formula	symmetry	theory	V/N [Å3/atom]
monoclinic Al6 Ga2 N1 P7	Cm	GFN1-xTB (tight binding)	20.5